sX-LDA run on RbNa5As2(010) [Immm, #71], 4.5 Å film finished: computed E_gap = 0.55 eV
DFT-HSE06 run on La4N2O3(010) [C2/m, #12], 5.5 Å film finished: surface energy = 1.19 J/m²
TASK run on ScPtIn2 [C2/m, #12], neutral O at an interstitial site, 32-atom cell finished: average DOS within approximately ±0.4 eV of the Fermi level = 0.387 states/eV per atom
DFT-r2SCAN run on SrAgSn6 [P4/mmm, #123] finished: computed E_gap = 0.00 eV